Crystal, Space group, System, Method, Remark, Result
KNaLi2Se2, P4mm, "antimony substituting for selenium (site 1 of 2), 1 in 8", DFT-PBE, -, net spin magnetic moment per cell 1 Bohr magnetons; largest single-site spin moment (m_max) 0.267 Bohr magnetons
GeSiN2O, Cm, "F substituting for O (next to 2 Ge), 1 in 6", DFT-PBE, doubtful, net spin magnetic moment per cell 0.926 Bohr magnetons